CaCl$_2$ in Fm-3m, cubic, +3% biaxial strain in (001), no Poisson relaxation by SevenNet-l3i5+D3(BJ) (machine-learned potential) → E$_{strained}$ − E$_{unstrained}$ 14.77 meV per atom, mean biaxial stress (tension positive) 2.993 GPa